First-principles data

Formula	Symmetry	Theory	Result
MgTi5N6	C2/m	r2SCAN	calculated band gap 0.00 eV
cubic AuLi2	No. 225	r2SCAN	least plasma energy over polarisations 5.27 eV; share of sunlight that a flat surface absorbs 31 %; plasmonic quality −ε1/ε2 at 633 nm 2.07; reflectance at 633 nm 77 %; transmittance of daylight through a film 10 nm thick 68 %